{"compound": "PdRhO2 delafossite", "method": "MACE-MPA-0 (machine-learned potential)", "volume per atom [Å³/atom]": 12.6}
{"compound": "Nb2Ba3LiO9", "space_group": "P-3m1", "system": "neutral antisite Li on the Ba sublattice (site 1 of 2), 45-atom host supercell", "method": "BEEF-vdW", "DOS within ~0.4 eV of E_F [states/eV per atom]": 0.705}
{"compound": "CdPb2SeTe2", "space_group": "C2/m", "method": "HSE06", "shortest interatomic distance [Å]": 2.853}
{"compound": "WYAs3", "space_group": "P2_1/m", "method": "PBEsol", "calculated E_g [eV]": 0.00}
{"compound": "NiIrSr2O6", "space_group": "I4/m", "method": "LDA", "total magnetic moment per atom [Bohr magnetons per atom]": 0.38}
{"compound": "Ti2NbSi2C5", "space_group": "P3m1", "system": "Sb dopant on a Si site (site 1 of 2), substituted fraction x = 1/8", "method": "PBEsol", "DOS within ~0.4 eV of E_F [states/eV per atom]": 0.338}
{"compound": "(001)-oriented ZnSrCl4 surface", "space_group": "I4_1/a", "system": "7.1 Å thick film", "method": "SG4", "electron affinity χ [eV]": 2.93}
{"compound": "HgCdMgTe3", "space_group": "P-4m2", "system": "neutral antisite Mg on the Hg sublattice (site 2 of 2), relative to the pure elements, supercell of 24 atoms", "method": "PET-OMat-S (machine-learned potential)", "defect formation enthalpy ΔH_f [eV]": -1.45}